Simulation summary

1. orthorhombic SnGe9 (Imm2), uniaxial [001] strain of +0.8%: PBEsol a 4.062 Å, b lattice parameter 20.33 Å, lattice constant c 5.808 Å, D_calc 5.350 g cm⁻³, average nearest-neighbor distance 2.474 Å, d_min(Ge–first shell) 2.458 Å
2. tetragonal Sr2TiNbO6 (I4/m): PBEsol (remark: doubtful: it includes the strain energy of another functional's geometry) E_f -3.1 eV atom⁻¹
3. orthorhombic InAl3Sb4 (Pmm2), (100) in-plane biaxial strain of -1.5%: PBE a 4.526 Å, b lattice parameter 8.822 Å, lattice constant c 6.214 Å, D_calc 4.570 g cm⁻³, average nearest-neighbor distance 2.691 Å, d_min(In–first shell) 2.821 Å
4. orthorhombic Y3Mn2Sn2 (Pbcm): PBE volume per atom 24 Å3/atom
5. FeCoNiAl (P4mm), +1.5% shear strain between [100] and [001]: PBEsol density of states N(E) averaged over approximately EF ± 0.2 eV 0.917 states/eV per atom, mean Fermi velocity ⟨vF⟩ 2.298 10⁵ m/s, spin polarization around the Fermi energy -59.79 %, largest on-site spin moment 2.750 μ_B, ΔE vs. the undeformed cell 0.995 meV per atom, shearing stress (τ) 1.885 GPa
6. trigonal InGaNAs (P3m1): PET-OMat-S (machine-learned potential) E_f -0.1 eV atom⁻¹
7. tetragonal BaSrTi2O6 (P4/mmm), +2.4% biaxial strain in (100), no Poisson relaxation: revPBE (remark: doubtful) harmonic mean of the directional hole effective masses 1.259 m0
8. 39R-SiC, +4.5% biaxial strain in (0001), no Poisson relaxation: GFN1-xTB (tight binding) harmonic mean of the directional hole effective masses 0.767 m0 [measured: unstrained SiC (alpha, wurtzite, P63mc): hole mass 1 m_e (300 K)]